DFT results

reaction CH<sub>3</sub>OH* → CH<sub>3</sub>* + OH* on Ru(0001) precovered with 1.3 (Cp) per nm², in-plane cell area 1.59 nm² / r²SCAN+rVV10//rev-vdW-DF2 (remark: the same calculation in rev-vdW-DF2 missed its lab check on clean surfaces' barriers; a structure isn't fully relaxed; a lower path, on which other bonds change too, may exist; the clean surface's cell may differ in width) / transition-state destabilization relative to the clean surface, both energies referenced to the gas (positive = less stable): -0.32 eV
the reaction (CH3)2NNH2* → CH3N(CH2)NH2* + H* on Mo(110) precovered with 2.3 (EtCp) per nm², 1.75 nm² cell / r²SCAN+rVV10//rev-vdW-DF2 (remark: the same calculation in rev-vdW-DF2 missed its lab check on clean surfaces' barriers; the clean surface's cell may differ in width) / transition-state destabilization relative to the clean surface, both energies referenced to the gas (positive = less stable): 1.10 eV